Computed values

CuCl(110) facet, reaction Cu(THF)* + Cl* → Cu vacancy + CuCl(THF)(g) at a top Cu atom (originally bonded to 3 Cl), 1.60 nm² cell by RPBE//r²SCAN+rVV10 (remark: not checked against measurements; the whole slab distorted, so it may not be the real surface) -> desorption energy of the etch product 0.14 eV
HfSiO$_4$ (I4$_1$/amd), H$_\text{i}$–P$_\text{Si}$ center, charge -1, spin 1/2, about C1 symmetry, nucleus: Hf with 8 O at 2.09 to 2.33 Å, 3.76 Å from the atom with the most spin by HSE06 (remark: this charge is never the stable one) -> net spin on the atom (in its Voronoi cell) 0.028 electrons, net s spin on the atom (in its PAW sphere) 0.001 electrons, net p spin on the atom (in its PAW sphere) 0.001 electrons, net d spin on the atom (in its PAW sphere) 0.027 electrons
amorphous HfO2 on amorphous In2O3, O atom (bonded to 3 Hf at 2.06 to 2.40 Å; 1.9 Å from the defect's centre; 1.6 Å into the amorphous HfO2 from the interface) at an O vacancy (charge +2; at the interface) in a stack by r²SCAN ΔSCF on HSE06 geometries (remark: atoms' shifts narrowly missed their lab check; one small model of the interface; includes a wider rearrangement of the stack) -> core-level O 1s binding-energy shift (relative to the same atom without the defect) 0.82 eV
α-Al$_2$O$_3$(0001) slab with a fluorinated surface holding 10.2 F per nm², ligand transfer F* + SiHCl(CH3)2 → H* + SiFCl(CH3)2, which hands H to a top Al atom (originally bonded to 2 O and 2 F), 1.37 nm² cell by RPBE//r²SCAN+rVV10 (remark: r2SCAN+rVV10 missed its lab check on barriers; the starting site has a lower form) -> activation barrier (from the adsorbed state) 0.79 eV, transition-state energy (relative to the separated reactants) 1.01 eV, reverse barrier (from the adsorbed products) 0.47 eV
amorphous In-Zn oxide (In:Zn = 2:1), O atom (bonded to 3 In; 2.76 Å from the defect) at interstitial H (charge -1; as H on metal; nearest metals Zn at 1.7 Å, In at 2.1 Å, In at 3.0 Å, Zn at 3.3 Å and In at 3.9 Å) by HSE06 on r²SCAN geometries (remark: such values missed their lab check; a learned potential made the glass; usually not the lowest form at this charge) -> quadrupole coupling C_Q of ¹⁷O 5.40 MHz
reaction Si3H8* → SiH3SiH2* + SiH3* on Si-terminated IrSi(011) (axes b < a < c) precovered with 8.9 Cl per nm², 1.57 nm² cell by rev-vdW-DF2 (remark: this method missed its lab check on clean surfaces' barriers; only an estimate, as no saddle converged; it binds differently on the clean surface; the clean surface's value is doubtful) -> energy of the transition state less that on the clean surface, both relative to the gas 2.92 eV
C (Fd$\bar{3}$m), Se$_\text{C}$ defect, charge -1, spin 1/2, about Cs symmetry, nucleus: C with 4 C at 1.52 to 1.56 Å, 2.56 Å from the atom with the most spin by DD-PBE0 on HSE06 geometries (remark: this charge is never the stable one; probably depends on the cell's size) -> isotropic ¹³C hyperfine coupling a 34.6 MHz, axial ¹³C hyperfine coupling b (A∥ = a + 2b) 0.51 MHz, net spin on the atom (in its Voronoi cell) 0.014 electrons
ordered Mg$_{0.5}$Zn$_{0.5}$Se (P$\bar{4}$m2), Gd$_\text{Mg}$ defect, an ordered alloy by DD-RSH-CAM (remark: a charge may not be stable; the carriers may be the host's own; a further charge may be stable; this method missed its lab check) -> highest stable charge 1 e
α-cristobalite SiO$_2$(101) with OSiMe3 and OH coverages of 2.4 and 2.4 nm⁻², C atom (in a molecule with no bond to the surface; bonded to 3 H and N; C-N 1.45 Å; one of 7 alike) of intact adsorbed Sn(NMe2)4, coverage 0.61 per nm² by r²SCAN on r²SCAN+rVV10 geometries (remark: one of several forms of this termination; at best metastable, as a reacted form is lower) -> Bader charge of C (ground state) 0.34 e, Bader charge of C (with the core hole, counting its charge) -0.77 e, adsorbate's gain of Bader electrons with the core hole (which overstates the charge transfer) 0.06, range of the initial-state C 1s shifts over the like atoms (highest less lowest) 0.23 eV
wurtzite AlN (P6$_3$mc), Zr$_\text{Al}$–C$_\text{N}$ center, charge +1, spin 1/2, about C3v symmetry, nucleus: Zr with 3 N at 2.04 Å and 1 C at 2.10 Å, part of the defect, 2.1 Å from the atom with the most spin by HSE06 -> net f spin on the atom (in its PAW sphere) 0.002 electrons
O_3≡Si• dangling-bond centre near the interface of nitrided SiO$_2$ on Si$_{0.75}$Ge$_{0.25}$(110) strained to Si, 6.1 Å into the amorphous SiO2 from interface 1, total charge 0, reaction: Si• + HF → Si-F + H by r²SCAN+rVV10 + transition-state theory with a kT/h prefactor (remark: one path at one site in one model; the released atom ends up bonded, not free; the reactants have a lower arrangement; not checked against measurements) -> log10 of the zero-point-corrected forward rate per second (at 125 °C) 4.2, log10 of the zero-point-corrected forward rate per second (at 400 °C) 8.0
cubic Y2O3 (Ia-3), N on O's site next to Si on Y's site, charge -1, spin 1/2, on the Y site with 6 O at a mean 2.28 Å, about C1 symmetry, nucleus: O with 4 Y at 2.22 to 2.38 Å, 2.38 Å from the atom with the most spin by HSE06 (remark: this charge is never the stable one) -> net p spin on the atom (in its PAW sphere) 0.013 electrons
O vacancy near the interfaces of Hf$_{0.5}$Zr$_{0.5}$O$_2$ over SiO$_2$ on Si(001), 1.0 Å into the amorphous SiO2 from interface 4, the lower (001) face of Si against SiO2, at a site bonded to 2 Si by r2SCAN (remark: one site in one model; not converged with the cell's size; the same calculation in HSE06 missed its lab check) -> effective correlation energy U (charge +1) -1.75 eV
splitting of surface-bound SiH$_2$I$_2$ into adsorbed SiHI$_2$ and one hydrogen adatom on the silicon-terminated (10$\bar{1}$2) face of TaSi$_2$ precovered with 6.5 iodine atoms per square nanometer, 1.53 nm² cell by RPBE//rev-vdW-DF2 (remark: the surface itself rearranges; an adsorbed state may be short-lived; it may split as it lands; the barrier may be far too high, as the path may not begin at the reactant's lowest pose; the search may have missed a lower arrangement of the layer; a lower path, on which other bonds change too, may exist; the reactant is unbound in this method, so this means little) -> activation barrier from the adsorbed reactant 3.38 eV
the reaction C2H5* → C2H4* + H* on Al-terminated Al3Ta(110) precovered with 4.3 C2H5 per nm², 1.4 nm² cell by rev-vdW-DF2 -> C-H distance in the transition state (breaking bond) 1.59 Å, magnitude of the transition state's imaginary frequency (rigid slab) 760 cm-1, net Bader charge on the adsorbate in the transition state -0.63 e, zero-point correction to the forward barrier -0.16 eV
the gas-phase dissociative electron attachment e⁻ + Hf(CF3)(NMe2)3 → Hf(NMe2)3 + CF3⁻ by ωB97M-V//ωB97X-D3(BJ) (remark: not checked against measurements) -> thermochemical threshold energy at 0 K 2.07 eV